Calculated properties

Cu2NiO2 (C2/c)
functional: r²SCAN
theoretical density: 5.84 g cm⁻³
decomposition energy (negative if stable): 157 meV/atom
cohesive energy: 4.24 eV atom⁻¹